Task: estimate the CCSD(T)//ωB97X-D3(BJ) result for dissociative electron capture by gaseous CHBrI to give CHI + Br⁻ (remark: not checked against measurements; a ground state's spin is unsure; spin-contaminated).
Answer: thermochemical threshold energy at 0 K -0.27 eV

Q: What does r²SCAN+rVV10 give for the reaction Si-C + H2 → Si-H + H-C of one molecule with one Si-C bond in amorphous SiOCN with 11% H (modelled as Si40O40N18C10H14) (at one 1.83 Å bond picked as typical, with the attacked Si bonded to 1 O, 1 N and 2 C, and the leaving C to 4 Si at angles of 105°, 107° and 117° to the bond) (remark: this method missed its lab check on reaction energies; the glass is a bond-switching model)?
A: The free energy of reaction (each gas at 1 bar, 25 °C) is 1.26 eV, the free energy of reaction (each gas at 1 bar, 400 °C) is 1.76 eV and the free energy of reaction (each gas at 1 bar, 900 °C) is 2.43 eV.

Q: What does HSE06 on r²SCAN geometries give for an O vacancy (charge +1; the missing O was bonded to 2 In and 2 Zn; nearest metals In at 1.9 Å, Zn at 2.2 Å, In at 2.3 Å, Zn at 2.6 Å and In at 3.4 Å) in a-InGaZnO (In:Ga:Zn = 4:2:3) (remark: not checked against measurements; a learned potential made the glass; this form is never the stable one in HSE06)?
A: The standard deviation of the whole ESR pattern from In, Ga and H hyperfine splittings is 293.9 mT, the standard deviation of the whole ESR pattern from In, Ga and H hyperfine splittings (without the nucleus that adds most) is 123.5 mT and the participation ratio of the spin (as a share of a cell of about 170 atoms) is 0.048.

Task: estimate the HSE06 on r²SCAN geometries result for an O atom (of a hydroxyl; neighbours Zn at 1.94 Å (which has 4 O), Ga at 1.94 Å (5 O); H at 0.994 Å; 0.99 Å from the defect) at interstitial H (charge -1; as a hydroxyl; nearest metals Zn at 2.4 Å, Ga at 2.5 Å, Ga at 2.7 Å, Zn at 2.9 Å and Zn at 2.9 Å) in InGaZnO$_4$ (amorphous) (remark: such values missed their lab check; a learned potential made the glass; it may ionize in a larger cell; metals trap two of the electrons, and in HSE06 such forms are almost never as stable as charge +1).
Answer: quadrupole coupling C_Q of ¹⁷O 5.72 MHz and field-gradient asymmetry η 0.72

Task: estimate the r²SCAN result for a Zn atom (bonded to 4 O at 1.96 to 2.08 Å) in a-InGaZnO (In:Ga:Zn = 3:1:2) (pristine structure from quench run 3) (remark: such values missed their lab check; a learned potential made the glass).
Answer: quadrupole coupling C_Q of ⁶⁷Zn 16.3 MHz and field-gradient asymmetry η 0.64

Q: What does HSE06 on r²SCAN geometries give for an In atom (bonded to 4 O at 2.01 to 2.06 Å) in In$_2$O$_3$ (amorphous) (pristine structure from quench run 4) (remark: such values missed their lab check, which had only other elements; a learned potential made the glass)?
A: The quadrupole coupling C_Q of ¹¹⁵In is 108 MHz.

Task: estimate the DD-PBE0 on HSE06 geometries result for the Sn$_{Si}$-Ga$_{Si}$ associate in diamond cubic Si (charge 0, spin 1/2, about C3v symmetry, nucleus: Si with 4 Si at 2.35 to 2.36 Å, 7.74 Å from the atom with the most spin, mean of 3 alike) (remark: probably depends on the cell's size).
Answer: net spin on the atom (in its Voronoi cell) 0.011 electrons

Q: What does PBEsol (partly with r²SCAN force constants) + T-matrix and Boltzmann transport give for Sc$_{C}$ in 3C-SiC (1E20 defects/cm3 of charge +3, Sc shifted off its lattice site (interstitial-like, adjacent vacancy), no phonon scattering by carriers, single-mode RTA, 300 K) (remark: the same calculation in r2SCAN missed its lab check on dopants that give free carriers; the defect's scattering is probably a little low; from a small supercell, whose images affect the defect strongly)?
A: The phonon frequency (below which 50% of the heat is carried) is 2.0 THz and the phonon mean free path (below which 50% of the heat is carried) is 580 nm.